Within HSE06 + spin-orbit coupling, p-type conduction in CaZn(SO4)2 in C2/m, monoclinic is found to have a Seebeck coefficient (1e+18 cm⁻³ doping, 600 K) of 780 uV/K, a Seebeck coefficient (1e+19 cm⁻³ doping, 600 K) of 581 uV/K, a Seebeck coefficient (1e+20 cm⁻³ doping, 600 K) of 386 uV/K and a Seebeck coefficient (1e+21 cm⁻³ doping, 600 K) of 208 uV/K.
Within r²SCAN + spin-orbit coupling, electrons in Mg2V2O7 in P-1 (remark: The electrons are so heavy that they may hop rather than move in bands, which the calculation assumes) is found to have a Seebeck coefficient (1e+18 cm⁻³ doping, 600 K) of -797 uV/K, a Seebeck coefficient (1e+19 cm⁻³ doping, 600 K) of -598 uV/K, a Seebeck coefficient (1e+20 cm⁻³ doping, 600 K) of -400 uV/K and a Seebeck coefficient (1e+21 cm⁻³ doping, 600 K) of -203 uV/K.
P-type conduction in strontium hydride bromide in P4/nmm, tetragonal was studied in HSE06 + spin-orbit coupling, where its Seebeck coefficient (1e+18 cm⁻³ doping, 600 K) equals 636 uV/K, its Seebeck coefficient (1e+19 cm⁻³ doping, 600 K) equals 439 uV/K, its Seebeck coefficient (1e+20 cm⁻³ doping, 600 K) equals 259 uV/K and its Seebeck coefficient (1e+21 cm⁻³ doping, 600 K) equals 147 uV/K.
Within r²SCAN + spin-orbit coupling, p-type conduction in barium zirconate in I4/mcm, tetragonal is found to have a Seebeck coefficient (1e+18 cm⁻³ doping, 600 K) of 819 uV/K, a Seebeck coefficient (1e+19 cm⁻³ doping, 600 K) of 621 uV/K, a Seebeck coefficient (1e+20 cm⁻³ doping, 600 K) of 423 uV/K and a Seebeck coefficient (1e+21 cm⁻³ doping, 600 K) of 227 uV/K.
P-type conduction in LiYbSb in Pnma, orthorhombic was studied in r²SCAN + spin-orbit coupling (remark: The undoped crystal's own electrons and holes change the coefficient by 10 μV/K or more up to 10²¹ per cm³ at 300 K, up to 10²¹ at 600 K and up to 10²¹ at 900 K, and the second set's often at heavier doping and lower temperature too. Those values, of which some even have their sign reversed, hang on the overlap, and on giving electrons and holes the same relaxation time. r2SCAN can close a real gap; The holes are so heavy that they may hop rather than move in bands, which the calculation assumes), where its Seebeck coefficient (1e+18 cm⁻³ doping, 600 K) equals -78 uV/K, its Seebeck coefficient (1e+19 cm⁻³ doping, 600 K) equals -78 uV/K, its Seebeck coefficient (1e+20 cm⁻³ doping, 600 K) equals -79 uV/K and its Seebeck coefficient (1e+21 cm⁻³ doping, 600 K) equals -86 uV/K.
Within HSE06 + spin-orbit coupling, p-type conduction in Ba3CaGe2O6 in P-3m1, trigonal is found to have a Seebeck coefficient (1e+18 cm⁻³ doping, 600 K) of 590 uV/K, a Seebeck coefficient (1e+19 cm⁻³ doping, 600 K) of 393 uV/K, a Seebeck coefficient (1e+20 cm⁻³ doping, 600 K) of 205 uV/K and a Seebeck coefficient (1e+21 cm⁻³ doping, 600 K) of 67 uV/K.
Electrons in CaBi3O6 in R-3 was studied in r²SCAN + spin-orbit coupling (remark: The undoped crystal's own electrons and holes change the coefficient by 10 μV/K or more up to 10²¹ per cm³ at 300 K, up to 10²¹ at 600 K and up to 10²¹ at 900 K, and the second set's often at heavier doping and lower temperature too. Those values, of which some even have their sign reversed, hang on the overlap, and on giving electrons and holes the same relaxation time. r2SCAN can close a real gap. HSE06 gives these bands no gap), where its Seebeck coefficient (1e+18 cm⁻³ doping, 600 K) equals 16 uV/K, its Seebeck coefficient (1e+19 cm⁻³ doping, 600 K) equals 16 uV/K, its Seebeck coefficient (1e+20 cm⁻³ doping, 600 K) equals 17 uV/K and its Seebeck coefficient (1e+21 cm⁻³ doping, 600 K) equals 28 uV/K.
Within HSE06 + spin-orbit coupling, electrons in Hg2ZnSe3 in Cc is found to have a Seebeck coefficient (1e+18 cm⁻³ doping, 600 K) of -220 uV/K and a Seebeck coefficient (1e+19 cm⁻³ doping, 600 K) of -86 uV/K.
Electron carriers in Sr3Ti2O5F4 in I4/mmm, tetragonal was studied in HSE06 + spin-orbit coupling, where its Seebeck coefficient (1e+18 cm⁻³ doping, 600 K) equals -594 uV/K, its Seebeck coefficient (1e+19 cm⁻³ doping, 600 K) equals -397 uV/K, its Seebeck coefficient (1e+20 cm⁻³ doping, 600 K) equals -214 uV/K and its Seebeck coefficient (1e+21 cm⁻³ doping, 600 K) equals -121 uV/K.
Within r²SCAN + spin-orbit coupling, holes in Cu2BeSnS4 in I-42m (remark: The undoped crystal's own electrons and holes change the coefficient by 10 μV/K or more up to 10¹⁹ per cm³ at 600 K and up to 10²⁰ at 900 K, and the second set's often at heavier doping and lower temperature too. Those values, of which some even have their sign reversed, hang on the gap, and on giving electrons and holes the same relaxation time. r2SCAN usually makes a gap too narrow. HSE06 gives these bands a gap of 1.16 eV) is found to have a Seebeck coefficient (1e+18 cm⁻³ doping, 600 K) of -54 uV/K, a Seebeck coefficient (1e+19 cm⁻³ doping, 600 K) of 386 uV/K, a Seebeck coefficient (1e+20 cm⁻³ doping, 600 K) of 263 uV/K and a Seebeck coefficient (1e+21 cm⁻³ doping, 600 K) of 121 uV/K.
P-type conduction in tetragonal yttrium oxyfluoride was studied in r²SCAN + spin-orbit coupling, where its Seebeck coefficient (1e+18 cm⁻³ doping, 600 K) equals 839 uV/K, its Seebeck coefficient (1e+19 cm⁻³ doping, 600 K) equals 641 uV/K, its Seebeck coefficient (1e+20 cm⁻³ doping, 600 K) equals 443 uV/K and its Seebeck coefficient (1e+21 cm⁻³ doping, 600 K) equals 245 uV/K.
Electron carriers in Sr2ScInS5 in Cmc2_1, orthorhombic was studied in r²SCAN + spin-orbit coupling, where its Seebeck coefficient (1e+18 cm⁻³ doping, 600 K) equals -559 uV/K, its Seebeck coefficient (1e+19 cm⁻³ doping, 600 K) equals -362 uV/K, its Seebeck coefficient (1e+20 cm⁻³ doping, 600 K) equals -178 uV/K and its Seebeck coefficient (1e+21 cm⁻³ doping, 600 K) equals -45 uV/K.